Calculated properties

r²SCAN+rVV10 run on (O2)Bi2F7 (space group C2/m) finished: electric field gradient Vzz at Bi = 14.6 ×10²¹ V/m², ηQ(Bi) = 0.34, abs(CQ) for Bi = 149 MHz, highest ν_NQR(Bi) = 24.6 MHz, electric field gradient Vzz at O = 11.8 ×10²¹ V/m², ηQ(O) = 0.61
r²SCAN+rVV10 run on rubidium tetrathiomolybdate (space group Pnma) finished: electric field gradient Vzz at Mo = 1.23 ×10²¹ V/m², ηQ(Mo) = 0.50, abs(CQ) for Mo = 0.653 MHz, highest ν_NQR(Mo) = 0.188 MHz
r2SCAN run on K2Hf(PO4)2 (space group P-3) finished: electric field gradient Vzz at K = -2.06 ×10²¹ V/m², ηQ(K) = 0.00, abs(CQ) for K = 3.01 MHz, highest ν_NQR(K) = 1.50 MHz, electric field gradient Vzz at Hf = -0.52 ×10²¹ V/m², ηQ(Hf) = 0.00
r²SCAN+rVV10 run on C4H10INO (space group P21/c) finished: electric field gradient Vzz at O = -19.0 ×10²¹ V/m², ηQ(O) = 0.85, abs(CQ) for O = 11.7 MHz, highest ν_NQR(O) = 3.18 MHz, electric field gradient Vzz at N = -1.65 ×10²¹ V/m², ηQ(N) = 0.96
r2SCAN run on MgAl2O4 (space group Imma) finished: electric field gradient Vzz at Mg = 0.68 ×10²¹ V/m², ηQ(Mg) = 0.86, abs(CQ) for Mg = 3.28 MHz, highest ν_NQR(Mg) = 0.888 MHz
r²SCAN+U run on CoAl2O4 (space group Fd-3m) finished: electric field gradient Vzz at Co = 0.00 ×10²¹ V/m², electric field gradient Vzz at Al = -0.96 ×10²¹ V/m², ηQ(Al) = 0.00, abs(CQ) for Al = 3.40 MHz, highest ν_NQR(Al) = 1.02 MHz, electric field gradient Vzz at O = 0.85 ×10²¹ V/m²
r2SCAN run on Ba2Mg6Ag3 (space group P-62m) finished: electric field gradient Vzz at Ba = 1.50 ×10²¹ V/m², ηQ(Ba) = 0.00, abs(CQ) for Ba = 8.55 MHz, highest ν_NQR(Ba) = 4.28 MHz, electric field gradient Vzz at Ag = 5.06 ×10²¹ V/m², ηQ(Ag) = 0.90
r²SCAN+rVV10 run on C14H13Cl2NO2S (space group P-1) finished: electric field gradient Vzz at N = -9.83 ×10²¹ V/m², ηQ(N) = 0.31, abs(CQ) for N = 4.86 MHz, highest ν_NQR(N) = 4.02 MHz, electric field gradient Vzz at S = 4.46 ×10²¹ V/m², ηQ(S) = 0.16